First-principles data

[r²SCAN] As4BGaIn2 (Pmm2), N_As center (next to 2 B), 1 in 16: substitution energy E_sub = 0.1 eV